{"compound": "bare C54-TiSi2(001)", "system": "surface Ti atom (bonded to 8 Si, and to N of the adsorbate; 0.1 Å above the adsorbate-free surface's top heavy atom; one of 2 alike) beside reacted SiH2(NHtBu)2 (split into C8H21N2Si (on Si and Ti) and H (on Si)), coverage 0.64 per nm²", "method": "r2SCAN ΔSCF on r2SCAN+rVV10 geometries", "remark": "its lab check passed, but had no case like this; the thin slab distorts; the surface is metastable, as it has a lower form; its calibration, in a metal, may not carry over; other products may be lower", "core-level Ti 2p3/2 binding energy (from the Fermi level, calibrated to one measured line) [eV]": 454.08}
{"compound": "clean TiN(100)", "system": "surface Ti atom (bonded to 5 N, and to C of the adsorbate; 0.1 Å above the adsorbate-free surface's top heavy atom) beside intact adsorbed butanal, adsorbate coverage of 0.86 per nm²", "method": "r2SCAN ΔSCF on r2SCAN+rVV10 geometries", "remark": "its lab check passed, but had no case like this; its calibration, in a metal, may not carry over", "core-level Ti 2p3/2 binding energy (from the Fermi level, calibrated to one measured line) [eV]": 455.00}
{"compound": "TiN(001)/monoclinic HfO2(010)/TiN(001) capacitor with excess oxygen (3.7 atoms/nm²)", "system": "Ti atom (bonded to 1 C at 1.88 Å and 5 N at 2.10 to 2.44 Å; bonded to the added C; 0.3 Å outside the electrode's outer plane) at C on O's site (2.2 Å into the monoclinic HfO2(010) from the electrode's outer plane) in a stack", "method": "r2SCAN ΔSCF", "remark": "atoms' shifts narrowly missed their lab check; one small model of the interface", "core-level Ti 2p3/2 binding energy (from the Fermi level, calibrated to one measured line) [eV]": 455.29, "core-level Ti 2p binding-energy shift (relative to the mean line inside the electrode without the defect) [eV]": 0.33}